Calculated properties

Calculations on the reaction O-H* + ZrCp(NMe2)3 → O-Zr(C5H5)(NMe2)2* + HNMe2 (ZrCp(NMe2)3 = (cyclopentadienyl)tris(dimethylamido)zirconium) on amorphous HfO2 with 6.7 OH per nm² (1.19 nm² cell) with ωB97M-V//r2SCAN+rVV10 (remark: not checked against measurements; one patch of a glass that a learned potential made) yield an energy of the adsorbed products relative to the separated reactants of -1.61 eV, a net reaction energy with reactants and products at infinite separation of -1.19 eV, an energy of the separated products relative to the separated reactants, with surface annealing of -1.28 eV and an energy required to desorb the gaseous product of 0.42 eV.

With ωB97M-V//r2SCAN+rVV10 with a CCSD(T) cluster correction, we obtain for the reaction Cl* + H* → HCl(g) (recombinative desorption) with one atom from each of two neighbouring top atoms that aren't dimerised (SiH-Cl and GeH-H) on otherwise H-terminated Si(001)-(2×1) (2.36 nm² cell) (remark: not checked against measurements) an overall reaction energy, products separated of 0.78 eV, a ΔE_rxn (adsorbed products, before desorption) of 0.63 eV and an energy of desorption of the gaseous product of 0.15 eV.

With optB88-vdW//r2SCAN+rVV10, we obtain for the reaction N-H* + Ru(EtCp)(dmpd) → N-Ru(EtCp)* + Hdmpd (Ru(EtCp)(dmpd) = (2,4-dimethylpentadienyl)(ethylcyclopentadienyl)ruthenium) on amorphous Si3N4 with 4.3 NH2 and 4.3 NH per nm² (1.16 nm² cell) (remark: not checked against measurements; its edge-sharing tetrahedra may be unusually reactive; one patch of a glass that a learned potential made; the slab has a lower form) an energy of the adsorbed products relative to the separated reactants of -0.50 eV, a net reaction energy with reactants and products at infinite separation of 1.37 eV and an energy required to desorb the gaseous product of 1.87 eV.

With r2SCAN+rVV10//rev-vdW-DF2, we obtain for the reaction Rh(MeCp)(chd)* → Rh(MeCp)* + chd* on Rh(211) (chd: 1,3-cyclohexadiene) (remark: this method puts whole depositions too far uphill; the slab's lower magnetic state isn't used) an energy change of the surface reaction, each species adsorbed on its own of -2.26 eV.

Calculations on the reaction cyclo[C(CHCH)CHCHCHCH]* + O* → cyclo[C(CHC)CHCHCHCH]* + OH* on Ni(111) with optB88-vdW//rev-vdW-DF2 (remark: not checked against measurements) yield an energy change of the surface reaction, each species adsorbed on its own of 0.18 eV.

Calculations on HCHO* → HCO* + H* on the Si-terminated NbSi₂(101̄2) surface with rev-vdW-DF2 (remark: not checked against measurements; the surface itself rearranges) yield an energy change of the surface reaction, each species adsorbed on its own of 0.24 eV.

With RPBE//rev-vdW-DF2, we obtain for the surface reaction MoI₃_ads → MoI₂_ads + I_ads on single-crystal Mo(111) (remark: this method puts whole depositions too far uphill) an energy change of the surface reaction, each species adsorbed on its own of -0.07 eV.

With RPBE//rev-vdW-DF2, we obtain for PF₂(ads) → PF(ads) + F(ads) on CoSi(100) with mixed Co/Si termination (remark: not checked against measurements) an energy change of the surface reaction, each species adsorbed on its own of -0.38 eV.

With r2SCAN+rVV10//rev-vdW-DF2, we obtain for the reaction Ru(EtCp)2* → Ru(EtCp)* + (EtCp)* on Ru(10-11) (remark: this method puts whole depositions too far uphill) an energy change of the surface reaction, each species adsorbed on its own of -3.20 eV.

Calculations on the reaction O-H* + SiH4 → O-SiH3* + H2 on methylated a-SiO₂ representing SiOCH, with surface densities of 2.8 nm⁻² for Si-CH₃ and 1.4 nm⁻² for OH (1.45 nm² cell) with ωB97M-V//r2SCAN+rVV10 (remark: not checked against measurements; one patch of a glass that a learned potential made; the slab may have a lower form) yield an energy of the adsorbed products relative to the separated reactants of -1.02 eV, a net reaction energy with reactants and products at infinite separation of -0.97 eV and an energy required to desorb the gaseous product of 0.05 eV.

Calculations on the reaction CH3NCCH2* → CH2CNCH2* + H* on Si-terminated NiSi2(111) with r2SCAN+rVV10//rev-vdW-DF2 (remark: not checked against measurements) yield an energy change of the surface reaction, each species adsorbed on its own of 0.61 eV.

With optB88-vdW//rev-vdW-DF2, we obtain for the surface reaction NHN_ads → NH_ads + N_ads on single-crystal Cu(111) (remark: not checked against measurements) an energy change of the surface reaction, each species adsorbed on its own of -0.03 eV.

Calculations on the reaction WO2(CH3)Cl* + H* → WO2Cl* + CH4* on W(110) with rev-vdW-DF2 (remark: this method puts whole depositions too far uphill) yield an energy change of the surface reaction, each species adsorbed on its own of 0.39 eV.

With optB88-vdW//rev-vdW-DF2, we obtain for the reaction Ti(N(CH3)2)Cp(NH)* → Ti(HN(CH3)2)CpN* on N/Ti-terminated TiN(100) (remark: this method puts whole depositions too far uphill) an energy change of the surface reaction, each species adsorbed on its own of 1.60 eV.

With r2SCAN on r2SCAN+rVV10 geometries, we obtain for the reaction Si-C + HBr → Si-Br + H-C of one molecule with one Si-C bond in amorphous SiBCN with 8% H (modelled as Si28B24N54C8H10) (at one 1.77 Å bond picked for a low product, with the attacked Si bonded to 2 N and 1 C, and the leaving C to 1 B and 2 Si at angles of 110° and 117° to the bond) (remark: the same calculation in r2SCAN+rVV10 missed its lab check on reaction energies; the glass is a bond-switching model; other bonds change too; this glass's gap and easiest reactions may be those of defects; the molecule splits at another bond first; the attacked bond doesn't fully break) an energy of reaction from the separated gas molecule and glass, negative when energetically favored of -2.30 eV.

With PBE0-D3(BJ) on r2SCAN+rVV10 geometries, we obtain for the reaction Si-O + HF → Si-F + H-O of one molecule with one Si-O bond in SiOCN glass (H atomic fraction 11%, model stoichiometry Si₄₀O₄₀N₁₈C₁₀H₁₄) (at one 1.63 Å bond picked as typical, with the attacked Si bonded to 2 O, 1 N and 1 C, and the leaving O to 2 Si at an angle of 126° to the bond) (remark: the same calculation in r2SCAN+rVV10 missed its lab check on reaction energies; the glass is a bond-switching model; the attacked bond doesn't fully break) an energy of reaction from the separated gas molecule and glass, negative when energetically favored of 0.58 eV.

With RPBE//rev-vdW-DF2, we obtain for the reaction Si2H6* → 2 SiH3* on Si-terminated CoSi2(111) precovered with 3.6 CO per nm² (1.12 nm² cell) (remark: not checked against measurements) an energy change of the surface reaction, each species adsorbed on its own of -0.43 eV.

Calculations on the reaction RuH(PF3)4* → RuH(PF3)3* + PF3* on Al-terminated RuAl(100) with RPBE//rev-vdW-DF2 (remark: this method puts whole depositions too far uphill; an adsorbate has partly split) yield an energy change of the surface reaction, each species adsorbed on its own of -1.88 eV.

Calculations on SiFN(CH₃)₂(ads) → SiN(CH₃)₂(ads) + F(ads) on Ni-terminated δ-Ni₂Si(100) (axes b < a < c) with rev-vdW-DF2 (remark: not checked against measurements) yield an energy change of the surface reaction, each species adsorbed on its own of 0.87 eV.

Calculations on the reaction O-[C4H12NSi]* + Hf(NMe2)4 → O-Hf(NMe2)3* + [C4H12NSi]NMe2 (Hf(NMe2)4 = tetrakis(dimethylamido)hafnium) at a full inhibitor layer of bis(dimethylamino)dimethylsilane (bound by SiMe2(NMe2)2 + H* → SiC4H12N* + C2H7N; 1.8 per nm²) on amorphous Al₂O₃ with 7.2 OH per 100 Å² of surface (1.11 nm² cell) with optB88-vdW//r2SCAN+rVV10 (remark: not checked against measurements; one patch of a glass that a learned potential made; the slab has a lower form) yield an energy of the adsorbed products relative to the separated reactants of 0.58 eV and a net reaction energy with reactants and products at infinite separation of -0.32 eV.

Calculations on SiF₂N(CH₃)₂(ads) → N(CH₃)₂(ads) + SiF₂(ads) on Si-terminated t-MoSi₂(112) with optB88-vdW//rev-vdW-DF2 (remark: not checked against measurements) yield an energy change of the surface reaction, each species adsorbed on its own of 0.46 eV.

Calculations on the etch step *GeF2 + HF(g) → *GeF2-F + H (on 1 O) (HF splitting its H-F bond) on fluorinated rutile GeO2(110), with 5.6 terminal F and 5.6 bridging F per nm² (at a site with one Ge that starts bonded to O at 1.84, O at 1.84, O at 1.86, O at 1.86, F at 1.92 and F at 1.92 Å, 1.07 nm² cell) with rev-vdW-DF2//r2SCAN+rVV10 (remark: not checked against measurements; other bonds change too; sensitive to the slab's thickness; the product isn't quite the equation's) yield a reaction energy from separated reactants to product of 1.54 eV.

Calculations on the reaction [C2H5O]* + HfCl4 → Cl* + [C2H5O]HfCl3 at a full inhibitor layer of ethanol (bound by EtOH + OH* → C2H5O* + H2O; 5.6 per nm²) on Cu₂O(100) with 5.6 bridging OH/nm² (model of native copper oxide) (1.43 nm² cell) with r2SCAN+rVV10 (remark: not checked against measurements; other bonds change too) yield an energy of the adsorbed products relative to the separated reactants of -1.11 eV.